When gaseous TaCl2Br⁻ (quartet, anion of: bromodichlorotantalum) is calculated with B2GP-PLYP-D3(BJ)//ωB97X-D3(BJ), the electronic energy of the doublet relative to the quartet is 0.14 eV. We ran ωB97M-V//ωB97X-D3(BJ) on the gas-phase dissociation BCl(OMe)⁺ → BCl + OCH3⁺ (rearranged) (remark: not checked against measurements) and found that its dissociation energy at 0 K is 4.73 eV.